formula & space group & theory & result \\
\hline
C16H24Cl4N2Pd & #5 & r2SCAN+rVV10 & conduction-band density-of-states effective mass 8.2 m_e; Nc at 300 K 5.9e+20 cm^-3; energy difference between the first and second conduction bands 1.62 eV; hole effective mass mp* 8.3 m_e; density-of-states mass md* for holes 16 m_e; effective density of states for holes at T = 300 K 1.5e+21 cm^-3 \\
Au4 Ca1 Mg2 Sr1 & #166 & r²SCAN & reflectance at a wavelength of 450 nm 62 %; reflectance at a wavelength of 550 nm 63 %; reflectance at a wavelength of 633 nm 64 %; reflectance at a wavelength of 650 nm 67 % \\